MoAl (Cmcm, No. 63) / r2SCAN / lowest optical phonon frequency at Γ (imaginary shown as negative) 40.25 1/cm
TiGeO4 (I-4m2), -1.2% biaxial strain in the (110) plane / rigid-ion Morse (force field) / lowest optical phonon frequency at Γ (imaginary shown as negative) 248.5 1/cm
TiTaPd<sub>2</sub>Si<sub>2</sub> (Amm2, No. 38) / PBEsol / lowest optical phonon frequency at Γ (imaginary shown as negative) 102.3 1/cm
PbCd<sub>2</sub>ZnSe<sub>4</sub> (Pm, No. 6), biaxially strained by +1.2% in the (001) plane / r2SCAN / lowest optical phonon frequency at Γ (imaginary shown as negative) 22.49 1/cm
Sn<sub>3</sub>Ge<sub>2</sub>C (I-4m2, No. 119) / r2SCAN / lowest optical phonon frequency at Γ (imaginary shown as negative) 51.89 1/cm
ScNbO4 (I41/amd) / PET-OMAD-S (machine-learned potential) / lowest optical phonon frequency at Γ (imaginary shown as negative) -95.49 1/cm
Sc<sub>2</sub>PbSnO<sub>6</sub> (R3, No. 146) / SevenNet-l3i5 (machine-learned potential) / lowest optical phonon frequency at Γ (imaginary shown as negative) 76.79 1/cm
NaScW<sub>2</sub>O<sub>8</sub> (I-4, No. 82) / PBEsol / lowest optical phonon frequency at Γ (imaginary shown as negative) 78.20 1/cm / mean electronic dielectric constant ε<sub>∞</sub> 4.668 / mean long-wavelength refractive index 2.161 / extraordinary minus ordinary refractive index -0.007
MgTi<sub>2</sub>O<sub>4</sub> spinel (Fd-3m, No. 227), -1% [001] uniaxial strain / HSE06 / lowest optical phonon frequency at Γ (imaginary shown as negative) -70.42 1/cm
Au<sub>2</sub>CrO<sub>2</sub> (P-3m1, No. 164), biaxially strained by +0.5% in the (0001) plane / r2SCAN / lowest optical phonon frequency at Γ (imaginary shown as negative) 17.31 1/cm
copper germanium telluride (Imm2, No. 44), biaxially strained by -1% in the (010) plane / PET-MAD-S 1.6 (machine-learned potential) / lowest optical phonon frequency at Γ (imaginary shown as negative) 51.78 1/cm
HP-bismuth oxide / PBEsol / lowest optical phonon frequency at Γ (imaginary shown as negative) 41.88 1/cm